Simulation summary

Within r2SCAN meta-GGA, VW4Mo [C2/m] is found to have an average QTAIM atomic volume of V of 10.2 Å^3, an average QTAIM atomic volume of W of 16.8 Å^3 and an average QTAIM atomic volume of Mo of 14.9 Å^3.